formula & space group & case & method & remark & result \\
\hline
GaN & #186 & Fe substituting for Ga at the I2 intrinsic stacking fault on (0001), charge 0 & HSE06 on r2SCAN geometries & not checked against measurements & ΔE$_{seg}$ (site adjacent to the fault plane, nearest position, negative = segregation favored) 0.001 eV; segregation energy at the lowest-energy site near the fault (negative = bound) 0.000 eV \\
Ru & #225 & Ru-site Ni at the (111) ISF & PBEsol on r2SCAN geometries & not checked against measurements & ΔE$_{seg}$ (site adjacent to the fault plane, nearest position, negative = segregation favored) 0.207 eV; segregation energy at the lowest-energy site near the fault (negative = bound) -0.033 eV \\
GaAs & #216 & tin at a substitutional arsenic site at the extrinsic stacking fault on the (111) plane, charge -1 & r2SCAN (VASP) & not checked against measurements; uncertain by about 0.005 eV from the potential step across the fault & dopant segregation energy at the site closest to the fault plane, taken from the side of the polar fault with the lower dopant energy, negative values meaning segregation is favored 0.004 eV; dopant segregation energy at the most favorable site near the fault, taken from the side of the polar fault with the lower dopant energy, negative values meaning segregation is favored -0.010 eV \\
Rh & Fm-3m & Sc on Rh's site at the top of the slip by 1/6[11-2] on (111) & r²SCAN & not checked against measurements & ΔE$_{seg}$ (site adjacent to the fault plane, nearest position, negative = segregation favored) -0.120 eV; segregation energy at the lowest-energy site near the fault (negative = bound) -0.125 eV; Δγ per 1% of sites (dilute random solution estimate) -11.0 mJ/m² \\